First-principles data

HSE06 gives hydrogen at an interstitial site next to a silicon-site vacancy (H_i–V_Si) in 4H-carborundum (4H polytype, charge -1, spin 1, on the hexagonal site of Si, about C3v symmetry, nucleus: C with 1 H at 1.10 Å and 3 Si at 1.86 Å, 3.31 Å from the atom with the most spin) an isotropic ¹³C hyperfine coupling a of -5.84 MHz, an axial ¹³C hyperfine coupling b (A∥ = a + 2b) of -0.10 MHz, a net spin on the atom (in its Voronoi cell) of 0.006 electrons, a net s spin on the atom (in its PAW sphere) of -0.001 electrons and a net p spin on the atom (in its PAW sphere) of 0.003 electrons.
r2SCAN on HSE06 geometries predicts that a boron-vacancy complex (V_C–B_C) in cubic carbon (C) [Fd-3m, no. 227] (charge 0, spin 1/2, about Cs symmetry, nucleus: C with 4 C at 1.53 to 1.55 Å, 2.43 Å from the atom with the most spin, mean of 2 alike) (remark: may be spin-contaminated; in a test radical the isotropic part was over 25% off the all-electron value) has an isotropic ¹³C hyperfine coupling a of 28.9 MHz and an axial ¹³C hyperfine coupling b (A∥ = a + 2b) of 4.35 MHz.